First-principles data

Hf1 Sn2 V2 Zr1 (space group Cmcm, #63)
functional: GGA-PBEsol
remark: doubtful: the cell and its end members may not have kept one structure
alloy formation enthalpy from the I4/mmm parent compounds HfVSn and ZrVSn: 0.013 meV atom⁻¹